Computed values

Q: What does r2SCAN+rVV10 give for orthorhombic NaThBi4 [Cmcm, #63]?
A: The volumetric mass density is 9.75 g/cc, the cohesive energy of the solid is 3.38 eV/atom and the D(EF) is 0.517 per eV per atom.

Q: What does DFT-PBE give for tetragonal Co5Ir3P4 [P-42m, #111]?
A: The volumetric mass density is 10.82 g/cc, the energy above the convex hull of competing phases is 43 meV/atom, the cohesive energy of the solid is 5.55 eV/atom and the D(EF) is 0.48 per eV per atom.

Task: estimate the DFT-r2SCAN result for Cs3InV2O8 [P-3m1].
Answer: volumetric mass density 4.81 g/cc, energy above the convex hull of competing phases 3 meV/atom and cohesive energy of the solid 5.00 eV/atom

Q: What does r2SCAN+U give for NaBa2MoO6 [Fm-3m]?
A: The volumetric mass density is 5.58 g/cc, the energy above the convex hull of competing phases is 83 meV/atom and the D(EF) is 0.54 per eV per atom.

Q: What does DFT-r2SCAN give for LaCoO3 [R-3c]?
A: The volumetric mass density is 7.41 g/cc and the energy above the convex hull of competing phases is 7 meV/atom.
As measured, it has a density of 7280 kg/m³, or 7.28 g/cm³ (298 K, theoretical density from lattice constants).

Task: estimate the DFT-r2SCAN result for tetragonal Ir2ZnB2 [I4/mmm, #139].
Answer: volumetric mass density 14.10 g/cc, energy above the convex hull of competing phases -82 meV/atom, cohesive energy of the solid 5.97 eV/atom and D(EF) 0.13 per eV per atom

Task: estimate the r2SCAN+rVV10 result for trigonal MgSnCl6 [P312, #149].
Answer: volumetric mass density 2.91 g/cc, energy above the convex hull of competing phases -31 meV/atom and cohesive energy of the solid 3.25 eV/atom

Task: estimate the DFT-r2SCAN result for double perovskite Ca2AlTaO6.
Answer: volumetric mass density 5.76 g/cc, energy above the convex hull of competing phases -31 meV/atom and cohesive energy of the solid 6.64 eV/atom

Q: What does DFT-r2SCAN give for monoclinic Pb3(AsO4)2 (lead(II) arsenate) [C2, #5]?
A: The volumetric mass density is 7.45 g/cc, the energy above the convex hull of competing phases is -65 meV/atom and the cohesive energy of the solid is 4.29 eV/atom.
In experiments on Pb3(AsO4)2 (phase not stated), the density is 7.8 g/cm³.

Task: estimate the r2SCAN+rVV10 result for tetragonal ThNBr (thorium nitride bromide) [P4/nmm, #129].
Answer: volumetric mass density 8.52 g/cc and cohesive energy of the solid 6.48 eV/atom

Q: What does rev-vdW-DF2 give for vacancy-ordered double perovskite cesium zirconium bromide?
A: The volumetric mass density is 4.40 g/cc and the energy above the convex hull of competing phases is -92 meV/atom.

Q: What does DFT-PBE give for monoclinic Ru4SiAs [P21/m, #11]?
A: The volumetric mass density is 10.23 g/cc, the energy above the convex hull of competing phases is 87 meV/atom, the cohesive energy of the solid is 5.98 eV/atom and the D(EF) is 0.87 per eV per atom.

Task: estimate the DFT-r2SCAN result for orthorhombic RhSn [Pnma, #62].
Answer: volumetric mass density 9.82 g/cc, cohesive energy of the solid 4.84 eV/atom and D(EF) 0.391 per eV per atom

Task: estimate the DFT-r2SCAN result for La2Ru2Al [P21/c].
Answer: volumetric mass density 7.54 g/cc, energy above the convex hull of competing phases 23 meV/atom, cohesive energy of the solid 5.26 eV/atom and D(EF) 0.52 per eV per atom

Task: estimate the DFT-r2SCAN result for trigonal MgZnO2 [P3m1, #156].
Answer: volumetric mass density 4.28 g/cc, energy above the convex hull of competing phases 53 meV/atom and cohesive energy of the solid 4.47 eV/atom

Task: estimate the r2SCAN+rVV10 result for BaSr2Pt3 [Cmcm].
Answer: volumetric mass density 8.87 g/cc, energy above the convex hull of competing phases 3 meV/atom, cohesive energy of the solid 4.93 eV/atom and D(EF) 0.28 per eV per atom

Q: What does DFT-r2SCAN give for monoclinic Ca3Y2O6 [C2/m, #12]?
A: The volumetric mass density is 3.98 g/cc, the energy above the convex hull of competing phases is 92 meV/atom and the cohesive energy of the solid is 6.29 eV/atom.

Q: What does DFT-r2SCAN give for orthorhombic ScNiGa4 [Cmcm, #63]?
A: The volumetric mass density is 6.72 g/cc, the energy above the convex hull of competing phases is 25 meV/atom, the cohesive energy of the solid is 3.83 eV/atom and the D(EF) is 0.29 per eV per atom.

Q: What does r2SCAN+rVV10 give for rhombohedral MgGa2GeO6 [R3, #146]?
A: The volumetric mass density is 5.80 g/cc and the cohesive energy of the solid is 5.15 eV/atom.

Q: What does DFT-r2SCAN give for orthorhombic La2AsO2 [Cmce, #64]?
A: The volumetric mass density is 5.68 g/cc, the energy above the convex hull of competing phases is 18 meV/atom and the cohesive energy of the solid is 6.25 eV/atom.

Q: What does DFT-r2SCAN give for orthorhombic Ba(BrO3)Br [Cmc21, #36]?
A: The volumetric mass density is 4.10 g/cc and the cohesive energy of the solid is 3.32 eV/atom.

Task: estimate the DFT-r2SCAN result for orthorhombic La3Pd4Zn4 [Immm, #71].
Answer: volumetric mass density 8.14 g/cc, energy above the convex hull of competing phases -11 meV/atom, cohesive energy of the solid 3.82 eV/atom and D(EF) 0.49 per eV per atom

Task: estimate the r2SCAN+rVV10 result for monoclinic Nb2Mo3O14 [Cm, #8].
Answer: volumetric mass density 4.61 g/cc, energy above the convex hull of competing phases 29 meV/atom and cohesive energy of the solid 6.13 eV/atom

Q: What does r2SCAN+rVV10 give for tetragonal RbNaS [P4/nmm, #129]?
A: The volumetric mass density is 2.86 g/cc, the energy above the convex hull of competing phases is -48 meV/atom and the cohesive energy of the solid is 2.98 eV/atom.